First-principles data

Calculations on the (110) surface of TiNiAl2 in P4/mmm (8.0 Å film) with r²SCAN (remark: doubtful: it includes the strain energy of another functional's geometry) yield a specific surface energy of 1.87 J/m^2.

With HSE, we obtain for In<sub>4</sub>GaP<sub>5</sub> in I-4 a computed smallest direct gap of 1.578 eV. Experimentally, Ga0.2In0.8P (alloy, F-43m) has a band gap of 1.54 eV (single crystal, 300 K, direct, absorption).